[HSE] N on Ge's site with added H near the interface of pseudomorphic Si0.5Ge0.5 on Si(001), at a depth of 3.1 Å in the Si0.5Ge0.5 from interface 1 (remark: one site in one model; not checked against measurements): H binding energy, interstitial reference 8.1 Å into the Si0.5Ge0.5 (positive = bound), n-type limit with E_F at the Si0.5Ge0.5 CBM = 1.26 eV